Formula & Space group & System & Functional & Remark & Workfunction [eV] \\
\hline
Sc2ZrN2 & R-3m & (11-20) surface, 11.2 Å film & DFT (r2SCAN) & - & 3.08 \\
Ti3MoSi4(110) slab & Cmc21 & 11.7 Å film & BLYP & - & 4.22 \\
Y2Fe3Si(10-10) slab & P63/mmc & 8.8 Å film & hybrid DFT (HSE06) & doubtful & 2.81 \\
PbSnSe2 & R3m & 2D slab, 2 layers & r2SCAN+rVV10 & doubtful & 5.33 \\
Fe6Ga(0001) slab & R-3m & 17.1 Å film & DFT-PBEsol & - & 4.08 \\
Pd4Cu5(001) slab & Immm & 10.6 Å film & DFT-PBEsol & - & 5.08 \\
Sc4Ag2ZnGa(11-20) slab & R-3m & 9.5 Å film & SOGGA & - & 3.76 \\
CoPt2Cu(11-20) slab & R3m & 6.7 Å film & hybrid DFT (HSE06) & - & 4.64 \\
Nb3As2P(010) slab & Imm2 & 15.2 Å film & hybrid DFT (HSE06) & - & 4.75 \\
Mg3La4Y & P4/mmm & (110) surface, 10.9 Å film & DFT (r2SCAN) & - & 2.95 \\
TiPt2 & Immm & (010) surface, 7.5 Å film & DFT (LDA) & - & 4.42 \\
MgLaSn(100) slab & P4/nmm & 9.2 Å film & hybrid DFT (HSE06) & - & 3.43 \\